Computed values

## C13H12BrN3O4 in Cc
r2SCAN+rVV10 results
nearest neighbours (C–H): 1.08 Å
nearest neighbours (C–O): 1.21 Å
nearest neighbours (O–N): 1.23 Å
nearest neighbours (C–N): 1.34 Å
nearest neighbours (C–C): 1.38 Å
nearest neighbours (C–Br): 1.90 Å

## ZrRhGa5 in P4/mmm
r²SCAN results
nearest neighbours (Rh–Ga): 2.51 Å
nearest neighbours (Ga–Ga): 2.74 Å
nearest neighbours (Zr–Ga): 2.88 Å

## C31H41ClCuN5O in P1
r2SCAN+rVV10 results
nearest neighbours (H–Cl): 2.22 Å

## Nb2Ni2Pd in P4/mbm
r²SCAN results
nearest neighbours (Ni–Ni): 2.39 Å
nearest neighbours (Nb–Ni): 2.48 Å
nearest neighbours (Ni–Pd): 2.64 Å

## iron tetrafluoride in P212121
r2SCAN+U results
nearest neighbours (Fe–F): 1.71 Å

## Tm2Cu2O5 in Pna21
r2SCAN+U results
nearest neighbours (Cu–O): 1.93 Å
nearest neighbours (Tm–O): 2.18 Å

## BaSrPd2In4 in Amm2
r²SCAN results
nearest neighbours (Pd–In): 2.76 Å
nearest neighbours (Ba–Pd): 3.12 Å
nearest neighbours (Sr–Pd): 3.12 Å

## Bi2Cu2PuO4S2 in I4/mmm
r²SCAN results
nearest neighbours (Bi–O): 2.29 Å
nearest neighbours (Pu–O): 2.37 Å
nearest neighbours (Cu–S): 2.38 Å

## Mg5Ag12Al2 in C2/m
r²SCAN results
nearest neighbours (Ag–Al): 2.70 Å
nearest neighbours (Ag–Ag): 2.79 Å
nearest neighbours (Mg–Ag): 2.81 Å

## Rb2TlBiO4 in I-4
r²SCAN results
nearest neighbours (Tl–O): 2.17 Å
nearest neighbours (Bi–O): 2.21 Å
nearest neighbours (Rb–O): 2.87 Å

## FrNa2NbS4 in I-42m
r2SCAN+rVV10 results
nearest neighbours (Nb–S): 2.28 Å
nearest neighbours (Na–S): 2.81 Å
nearest neighbours (Fr–S): 3.53 Å

## AgMnUSe4 in Imma
r²SCAN results
nearest neighbours (Ag–Se): 2.59 Å
nearest neighbours (Mn–Se): 2.61 Å
nearest neighbours (U–Se): 2.76 Å

## CsSrSmBr6 in P-31c
r2SCAN+rVV10 results
nearest neighbours (Sm–Br): 2.86 Å
nearest neighbours (Sr–Br): 3.03 Å
nearest neighbours (Cs–Br): 3.56 Å

## Na4PbF6 in Cmcm
r²SCAN results
nearest neighbours (Na–F): 2.21 Å
nearest neighbours (Pb–F): 2.42 Å

## CaNi4GeP2 in P4/mmm
r²SCAN results
nearest neighbours (Ni–P): 2.24 Å
nearest neighbours (Ni–Ge): 2.37 Å
nearest neighbours (Ca–P): 2.99 Å

## half-Heusler titanium cobalt antimonide
r²SCAN results
nearest neighbours (Co–Sb): 2.53 Å
nearest neighbours (Ti–Co): 2.53 Å